Calculated properties

Task: estimate the r2SCAN + spin-orbit coupling result for electrons in ScIr3Si7 (space group R-3c) (remark: The undoped crystal's own electrons and holes change the coefficient by 10 μV/K or more up to 10²⁰ per cm³ at 300 K, up to 10²¹ at 600 K and up to 10²¹ at 900 K, and the second set's often at heavier doping and lower temperature too. Those values hang on the overlap, and on giving electrons and holes the same relaxation time. HSE06 gives these bands no gap).
Answer: S (900 K, doping 1e+18 cm⁻³) -19 uV/K, S (900 K, doping 1e+19 cm⁻³) -21 uV/K, S (900 K, doping 1e+20 cm⁻³) -40 uV/K and S (900 K, doping 1e+21 cm⁻³) -76 uV/K

Q: What does r2SCAN+rVV10 and r2SCAN give for AgCuAl2Te4 (space group I-42m)?
A: The effective e_33 along the optimum direction is 0.01 C m⁻², the effective d_33 along the optimum direction is 0.2 pC/N, the max. piezo charge constant d (shear mode) is 0.7 pC/N, the hydrostatic piezoelectric strain coefficient (magnitude) is 0.0 pC/N, the longitudinal g_max is 2.7 mV m/N and the maximum piezoelectric coupling k² for the thickness mode is 0.0 %.

Q: What does r2SCAN meta-GGA give for monoclinic KNdW2O8 (space group C2/m)?
A: The minimum tungsten–oxygen bond distance d_min is 1.77 angstrom, the minimum neodymium–oxygen bond distance d_min is 2.43 angstrom and the minimum potassium–oxygen bond distance d_min is 2.57 angstrom.

Q: What does r2SCAN meta-GGA give for tetragonal BiMgO2F (space group P4mm)?
A: The maximum thickness-shear electromechanical coupling coefficient k² is 18.7 %, the max. e31,f (clamped film) is 0.76 C m⁻² and the maximum energy harvesting figure of merit is 7.6 GPa.

Q: What does HSE06 + spin-orbit coupling give for free holes in triclinic SrSb2F12 (space group P-1) (remark: The holes are so heavy that they may hop rather than move in bands, which the calculation assumes)?
A: The S (600 K, doping 1e+18 cm⁻³) is 865 uV/K, the S (600 K, doping 1e+19 cm⁻³) is 667 uV/K, the S (600 K, doping 1e+20 cm⁻³) is 469 uV/K and the S (600 K, doping 1e+21 cm⁻³) is 273 uV/K.

Q: What does r2SCAN + spin-orbit coupling give for free holes in orthorhombic K2NaGaP2 (space group Ibam)?
A: The S (300 K, doping 1e+18 cm⁻³) is 698 uV/K, the S (300 K, doping 1e+19 cm⁻³) is 499 uV/K, the S (300 K, doping 1e+20 cm⁻³) is 302 uV/K and the S (300 K, doping 1e+21 cm⁻³) is 113 uV/K.

Task: estimate the r2SCAN meta-GGA result for orthorhombic Ba2AgF8 (space group Immm).
Answer: slope of ω(P) for the highest-energy phonon 2.7 cm-1/GPa, mode gamma of the highest-energy phonon 0.22, minimum mode Grüneisen parameter for frequencies at or above 50 cm-1 -0.79 and bulk modulus B 47 GPa

Task: estimate the r2SCAN meta-GGA result for tetragonal Cu2ZnSnSe4 (space group I-42m).
Answer: rms thermal displacement of Cu atoms parallel to c at 298 K 0.137 angstrom, rms vibrational amplitude of copper in a direction perpendicular to c at 298 K 0.130 angstrom, rms thermal displacement of Zn atoms parallel to c at 298 K 0.116 angstrom, rms vibrational amplitude of zinc in a direction perpendicular to c at 298 K 0.115 angstrom, rms thermal displacement of Sn atoms parallel to c at 298 K 0.098 angstrom and rms vibrational amplitude of tin in a direction perpendicular to c at 298 K 0.098 angstrom